DFT results

c-elemental silicon, Au$_{Si}$-N$_{Si}$ pair, charge 0, C3v symmetry, local vibrational mode: the only one, 2-fold degenerate
functional: r²SCAN
remark: the ground state's spin is unsure; another spin is lower in r2SCAN
harmonic wavenumber shift Δν for ¹⁵N-for-¹⁴N substitution at the defect's nitrogen atom: -16.9 1/cm

m-hafnium dioxide, N$_{O}$-Sr$_{Hf}$ pair, charge -1, at a 3-fold site of O, C1 symmetry, local vibrational mode: the only one
functional: r²SCAN
remark: its lab check passed, but had no case like this; may lie within the host's longitudinal optical band
harmonic wavenumber shift Δν for ¹⁵N-for-¹⁴N substitution at the defect's nitrogen atom: -17.5 1/cm

4H-carborundum in P6$_3$mc, vanadium replacing Si paired with a native C interstitial, 4H polytype, charge -1, C3v symmetry, local vibrational mode: the only one, an asymmetric C-C-V stretch
functional: r²SCAN
Δω$_{harm}$ (¹²C→¹³C at defect C): -43.3 1/cm
harmonic isotope shift ν(¹³C) − ν(¹²C) for one C neighbor 1.38 Å from the defect's C: -15.4 1/cm